First-principles data

| Crystal | Symmetry | System | Method | Remark | Result |
|---|---|---|---|---|---|
| ordered Sn₀.₅Ge₀.₅Bi₂Se₄ | - | 2D form, in-plane ε_xx = ε_yy = +0.5% | r²SCAN | - | mean distance to the closest neighbouring atom 2.830 Å; distance between the outermost atomic planes 10.88 Å; min. Sn–1NN distance 2.786 Å; longest Sn bond length in the first coordination shell 2.820 Å |
| rutile-type ZrO₂ | P4₂/mnm | constrained to the SnO₂ lattice | GGA-PBE | - | mean distance to the closest neighbouring atom 2.086 Å; Zr-site bond length averaged over the 6 nearest neighbours 2.094 Å |
| BaMg4 | I4/mmm | on the lattice of BaAl4 | GGA-PBEsol | - | mean distance to the closest neighbouring atom 2.817 Å; first-shell ⟨d⟩ at the Mg site 2.703 Å |
| ordered MnTe₀.₇₅Se₀.₂₅ | Pm-3m | constrained to the Ca₄Te₃Se lattice | GGA-PBEsol | - | mean distance to the closest neighbouring atom 3.102 Å; Mn-site bond length averaged over the 6 nearest neighbours 3.102 Å |
| CsTi₂P₂ | I4/mmm | constrained to the CsMn₂P₂ lattice | GGA-PBEsol | - | mean distance to the closest neighbouring atom 2.588 Å; Ti-site bond length averaged over the 4 nearest neighbours 2.383 Å |
| TaRu₂Al | P4/mmm | applied [100]–[001] shear of +1.8% | GGA-PBE | - | mean distance to the closest neighbouring atom 2.655 Å; min. Ta–1NN distance 2.681 Å; longest Ta bond length in the first coordination shell 2.711 Å |
| RuPdSi₂ | P2₁ | constrained to the CoPdSi₂ lattice | GGA-PBEsol | - | mean distance to the closest neighbouring atom 2.405 Å; Ru-site bond length averaged over the 13 nearest neighbours 2.637 Å |
| GeSi2N4 | Cc | -3% uniaxial strain along [001], other dimensions held | GGA-PBEsol | - | mean distance to the closest neighbouring atom 1.736 Å; min. N–1NN distance 1.710 Å; longest N bond length in the first coordination shell 1.839 Å |
| WHfSe₂Te₂ | P-6m2 | constrained to the WMoSe₂Te₂ lattice | rev-vdW-DF2 | - | mean distance to the closest neighbouring atom 2.678 Å; Hf-site bond length averaged over the 6 nearest neighbours 2.634 Å |
| orthorhombic tridymite (SiO₂) | C222₁ | applied [001]–[010] shear of +2.25% | GGA-PBE | - | mean distance to the closest neighbouring atom 1.631 Å; min. O–1NN distance 1.625 Å; longest O bond length in the first coordination shell 1.638 Å |
| ordered In₀.₅Al₀.₅As₀.₂₅Sb₀.₇₅ | Pmm2 | constrained to the In₂Al₂PSb₃ lattice | GGA-PBE | - | mean distance to the closest neighbouring atom 2.636 Å; As-site bond length averaged over the 4 nearest neighbours 2.602 Å |
| OsC₂ | Pmmn | constrained to the OsB₂ lattice | r²SCAN | - | mean distance to the closest neighbouring atom 1.672 Å; C-site bond length averaged over the 3 nearest neighbours 1.917 Å |
| Fe2CoPt2Ru3 | Pmm2 | on the lattice of Fe2CoPt2Ni3 | GGA-PBEsol | - | mean distance to the closest neighbouring atom 2.503 Å; Ru-site bond length averaged over the 12 nearest neighbours 2.558 Å |
| In₄GaAs₂Bi₃ | I-4m2 | constrained to the In₄GaAs₂Sb₃ lattice | GGA-PBE | - | mean distance to the closest neighbouring atom 2.733 Å; Bi-site bond length averaged over the 4 nearest neighbours 2.866 Å |
| Hf₃SSe₅ | R3 | ε_biax = +1% in the (0001) plane, all other strains zero | r²SCAN+D3(BJ) | - | mean distance to the closest neighbouring atom 2.612 Å; min. S–1NN distance 2.541 Å; longest S bond length in the first coordination shell 2.541 Å |
| RbRu4O8 | I4/m | +3.6% biaxial strain in the (001) plane, other dimensions held | GGA-PBEsol | - | mean distance to the closest neighbouring atom 2.066 Å; min. Ru–1NN distance 1.955 Å; longest Ru bond length in the first coordination shell 2.049 Å |
| WMoAgAl₅ | P4/mmm | ε_biax = +3.6% in the (100) plane, all other strains zero | r²SCAN | - | mean distance to the closest neighbouring atom 2.772 Å; min. Mo–1NN distance 2.772 Å; longest Mo bond length in the first coordination shell 2.987 Å |
| TaNb₂AsO₁₀ | P-4 | constrained to the TaNb₂VO₁₀ lattice | GGA-PBEsol | - | mean distance to the closest neighbouring atom 1.780 Å; As-site bond length averaged over the 4 nearest neighbours 1.718 Å |
| Nb₃MoO₈ | Cmmm | ε_biax = -3% in the (100) plane, all other strains zero | r²SCAN | - | mean distance to the closest neighbouring atom 1.966 Å; min. Nb–1NN distance 1.936 Å; longest Nb bond length in the first coordination shell 2.090 Å |
| MgGaAlO₄ | Imma | ε_biax = +2% in the (001) plane, all other strains zero | GGA-PBE | - | mean distance to the closest neighbouring atom 1.978 Å; min. Al–1NN distance 1.946 Å; longest Al bond length in the first coordination shell 1.986 Å |
| MoReS₂Se₂ | Cm | uniaxial [010] strain of -2.4%, laterally clamped | PBE+D3(BJ) | doubtful: the cells may differ in a second way, such as a distortion that only some of them made, so their differences needn't come from the stated change | mean distance to the closest neighbouring atom 2.428 Å; min. Mo–1NN distance 2.391 Å; longest Mo bond length in the first coordination shell 2.565 Å |
| K₃In₃Bi₂ | P-6m2 | constrained to the K₃Na₃Bi₂ lattice | r²SCAN | - | mean distance to the closest neighbouring atom 3.319 Å; first-shell ⟨d⟩ at the In site 3.680 Å |
| ZrS₂ | - | 2D form, +4.8% in-plane uniaxial strain perpendicular to the shortest lattice vector, other dimensions fixed | GGA-PBEsol | - | mean distance to the closest neighbouring atom 2.556 Å; distance between the outermost atomic planes 2.814 Å; min. S–1NN distance 2.556 Å; longest S bond length in the first coordination shell 2.593 Å |
| Ta₂Hf₂CN₃ | P-6m2 | constrained to the Ta₂Nb₂CN₃ lattice | GGA-PBE | - | mean distance to the closest neighbouring atom 2.207 Å; Hf-site bond length averaged over the 6 nearest neighbours 2.237 Å |
| epsilon-InSe | P-6m2 | ε_biax = +2% in the (0001) plane, all other strains zero | PBE+D3(BJ) | - | mean distance to the closest neighbouring atom 2.677 Å; min. Se–1NN distance 2.677 Å; longest Se bond length in the first coordination shell 2.677 Å |
| Li₂IrCd | F-43m | - | GGA-PBEsol | - | mean distance to the closest neighbouring atom 2.696 Å; lattice parameter a 6.227 Å; Cd-site bond length averaged over the 8 nearest neighbours 2.696 Å |
| CaAgScN₂ | R3m | constrained to the CaTlScN₂ lattice | GGA-PBEsol | - | mean distance to the closest neighbouring atom 2.215 Å; Ag-site bond length averaged over the 3 nearest neighbours 2.289 Å |
| Ru₃Pt | P-6m2 | ε_biax = -1.5% in the (0001) plane, all other strains zero | GGA-PBEsol | - | mean distance to the closest neighbouring atom 2.613 Å; min. Pt–1NN distance 2.667 Å; longest Pt bond length in the first coordination shell 2.736 Å |
| Ta2SiSe2 | - | sheet | GGA-PBEsol | - | mean distance to the closest neighbouring atom 2.548 Å; distance between the outermost atomic planes 6.105 Å; lattice parameter a 3.561 Å; Se-site bond length averaged over the 3 nearest neighbours 2.635 Å |
| ordered Hf₀.₂₅Ti₀.₇₅O₂ | C2/m | applied [100]–[010] shear of +1.5% | GGA-PBEsol | - | mean distance to the closest neighbouring atom 1.956 Å; min. Ti–1NN distance 1.932 Å; longest Ti bond length in the first coordination shell 2.013 Å |
| MoPtS₄ | - | 2D form | GGA-PBE | - | mean distance to the closest neighbouring atom 2.412 Å; distance between the outermost atomic planes 3.239 Å; lattice parameter a 3.255 Å; lattice constant b 5.801 Å; Pt-site bond length averaged over the 6 nearest neighbours 2.502 Å |
| CaIn2Sn | P4/mmm | on the lattice of CaSnPb2 | r²SCAN | - | mean distance to the closest neighbouring atom 3.437 Å; In-site bond length averaged over the 12 nearest neighbours 3.441 Å |